Computed values

GeC(11-20) slab in R-3m, d_slab = 8.1 Å / CHGNet 0.3.0 (machine-learned potential) / E_surf: 0.40 J m⁻²